Calculated properties

At the PET-OMat-S (machine-learned potential) level, Ga₂NP (space group Pmn2₁, #31) shows a cell volume per atom of 15.9 Å^3/atom.